Simulation summary

Crystal & System & Method & Remark & log10 of the forward rate constant in s⁻¹ at 200 °C, per site at unit coverages & log10 of the forward rate constant in s⁻¹ at 300 °C, per site at unit coverages & log10 of the forward rate constant in s⁻¹ at 400 °C, per site at unit coverages & log10 of the reverse rate constant in s⁻¹ at 300 °C, per site at unit coverages \\
\hline
cyclo[CCCH$_{2}$CHCHCCH$_{2}$CH]* + O* → cyclo[CCCH$_{2}$CHCHCCHCH]* + OH* on Rh(111) & - & harmonic transition-state theory on RPBE//rev-vdW-DF2 & - & 1.3 & 3.4 & 4.9 & 3.3 \\
protonation of adsorbed acac by HCOOH* to form Hacac* and HCOO* on Mo(110) & Hacac: acetylacetone (enol), acac: acetylacetonate & harmonic transition-state theory on optB88-vdW//rev-vdW-DF2 & the same calculation in rev-vdW-DF2 missed its lab check on barriers & 8.1 & 8.9 & 9.4 & 11.5 \\